Calculated properties

## orthorhombic Ag2 Cd1 Se2 in Cmc2₁
r2SCAN+rVV10 results
mean atomic volume: 27 Å³/atom

## cubic Al1 Au1 Hf1 in F4̄3m
DFT (r2SCAN) results
mean atomic volume: 20 Å³/atom